Computed values

1. FeRhPt2 (space group P4/mmm): DFT (r2SCAN) mean atoms-in-molecules (AIM) charge on Fe 0.81 e, mean atoms-in-molecules (AIM) charge on Rh 0.18 e, mean atoms-in-molecules (AIM) charge on Pt -0.49 e
2. Y5GeBi4 (space group I4/m): r2SCAN+rVV10 ρλ along the worst axis 37.2 ×10⁻¹⁶ Ω m²
3. Li2Pd3B (space group P4332): DFT (r2SCAN) ε″ (interband, 0.5 eV) 87, ε″ (interband, 0.75 eV) 62, ε″ (interband, 1 eV) 34, ε″ (interband, 1.25 eV) 23, ε″ (interband, 1.5 eV) 23, ε″ (interband, 2 eV) 17
4. Zr5PtSb3 (space group P63/mcm): DFT (r2SCAN) ε″ (interband, 3 eV) 13, ε″ (interband, 5 eV) 14
5. YRhPtSi₂ (space group No. 129): DFT (r2SCAN) elastic constant C11 266 GPa, elastic constant C12 110 GPa, elastic constant C13 134 GPa, elastic constant C33 252 GPa, elastic constant C44 78.8 GPa, elastic constant C66 86.2 GPa
6. PbTaNbO₆ (space group No. 163): DFT (r2SCAN) electron density-of-states effective mass 2.7 m0, N_c at room temperature 1.1e+20 cm⁻³, energy distance from the lowest conduction band to the next 0.10 eV, hole eff. mass 0.69 m0, valence band DOS mass 0.68 m0, effective valence band density of states (300 K) 1.4e+19 cm⁻³
7. RbK₂UF₆ (space group No. 146): r2SCAN+U m(U) 2.47 μB
8. KGaPo2 (space group I4/mcm): r2SCAN+rVV10 V_zz(K) 1.56 ×10²¹ V/m², η of the EFG at K 0.00, unsigned quadrupole coupling constant (QCC) of K 2.27 MHz, max. NQR freq. (K) 1.13 MHz, V_zz(Ga) -0.76 ×10²¹ V/m², η of the EFG at Ga 0.00